Simulation summary

CuIn3(0 1 0) [P21/m] (15.8 Å film) was studied in DFT-PBEsol, where its surface energy equals 0.73 J m⁻².

Within PET-OMAD-S (machine-learned potential), CaPb [P4/mmm] is found to have an average volume per atom of 28.7 A^3/atom.

Within WC, BaNCOI(0 0 1) [Pnma] (17.7 Å film) (remark: doubtful: it includes the strain energy of another functional's geometry) is found to have a surface energy of 0.28 J m⁻².

Within rVV10, Fe substituting for Hf in 1T-hafnium(IV) telluride [P-3m1] (1 in 9) is found to have a DOS near EF (about ±0.4 eV) of 0.378 states/eV per atom, a spin polarization near the Fermi level of -16.51 %, a total magnetic moment per cell of 1.371 Bohr magnetons and a maximum local spin moment of 1.654 Bohr magnetons.

CrNi4(1 1 0) [I4/m] (7.8 Å film) was studied in optB88-vdW, where its work function Φ equals 4.21 eV.

FeAl6Si2 [P-62m] was studied in DFT-PBEsol, where its DOS near EF (about ±0.2 eV) equals 0.314 states/eV per atom, its arithmetic mean of the Voigt and Reuss shear moduli equals 61.87 GPa, its VRH-averaged elastic modulus E equals 154.8 GPa, its elastic constant C11 equals 205.7 GPa, its elastic constant C12 equals 67.95 GPa and its elastic constant C13 equals 60.08 GPa.

Within OFR2, ScSeS [P21] (remark: doubtful: the cell's symmetry or starting geometry may have kept it from a lower structure) is found to have a DOS near EF (about ±0.2 eV) of 0.000 states/eV per atom.

The (001) surface of Hf6MnZn5 [Immm] (13.7 Å film) was studied in vdW-DF-cx (remark: doubtful: it includes the strain energy of another functional's geometry), where its surface energy equals 2.22 J m⁻².

Fe substituting for Cu in AgCu2BiF8 [I422] (1 in 4) was studied in hybrid DFT (HSE06), where its calculated E_LUMO − E_HOMO equals 1.522 eV, its total magnetic moment per cell equals 7 Bohr magnetons and its maximum local spin moment equals 3.532 Bohr magnetons.

Hf2TiSiC4(11-20) [P3m1] (5.1 Å film) was studied in DFT (r2SCAN), where its surface energy equals 1.90 J m⁻².

Within DFT (r2SCAN), Mo substituting for Cu in delafossite copper(I) gallium oxide [R-3m] (25% Mo) (remark: doubtful: the result may have an error that comes from the set-up or the analysis) is found to have a maximum local spin moment of 2.416 Bohr magnetons.

Within hybrid DFT (HSE06), Sn substituting for Al (next to 6 Al, 2 Cu and 4 Mo) in Mo4NiCuAl10 [Pmmm] (1 in 20) is found to have a substitution energy of 0.76 eV.

Within PBEsol+U+SOC, Ca3SiO [Imma] is found to have a calculated E_LUMO − E_HOMO of 0.000 eV.

Within HISS, HgZn2S2Se(11-20) [R3m] (9.8 Å film) is found to have a calculated band gap Eg of 2.45 eV.

Within hybrid DFT (HSE06), a neutral Li interstitial in Li2VF6 [P42/mnm] (36-atom cell) is found to have a calculated E_LUMO − E_HOMO of 0.000 eV, a total magnetic moment per cell of 5 Bohr magnetons and a maximum local spin moment of 1.051 Bohr magnetons.

Within DFT (LDA), a neutral S antisite on the Se site (site 5 of 5) in ordered Sn0.5Ge0.5S0.125Se0.875 [Pm] (32-atom cell, from the pure elements) is found to have an E_form of -0.25 eV.

Within hybrid DFT (HSE06), CaLa2RhS5O [P1] (remark: doubtful: it includes the strain energy of another functional's geometry) is found to have a ΔEf of -1.86 eV atom⁻¹.

Na2HOBr(0 1 0) [P21/m] (3.7 Å film) was studied in hybrid DFT (HSE06), where its VBM depth below vacuum equals 6.85 eV.

Within DFT-PBEsol, ScGeTaO6 [P42nm] is found to have an electron band mass of 1.03 mₑ.

Within r2SCAN+SOC, YOs2Si2(1 0 0) [I4/mmm] (6.2 Å film) is found to have a calculated band gap Eg of 0.00 eV.

Within DFT-PBEsol, Ti substituting for Cd in chalcopyrite cadmium germanium diphosphide [I-42d] (1 in 8) (remark: doubtful) is found to have a calculated maximum gap around the Fermi energy of 0.430 eV. Experiment gives undoped CdGeP2 (chalcopyrite, I-42d) a band gap of 1.72 eV (298 K, direct).

Within HISS, P substituting for Te in Cu2AlTeSe2 [Cm] (1 in 6) is found to have a DOS near EF (about ±0.4 eV) of 0.457 states/eV per atom.

ScHfRuCo(1 1 0) [P4mm] (8.9 Å film) was studied in DFT (r2SCAN) (remark: doubtful), where its surface energy equals 2.25 J m⁻².

Sb substituting for Si (3-fold site) in La2CuSi2 [C2/m] (1 in 12) was studied in r2SCAN+SOC, where its DOS near EF (about ±0.4 eV) equals 0.575 states/eV per atom.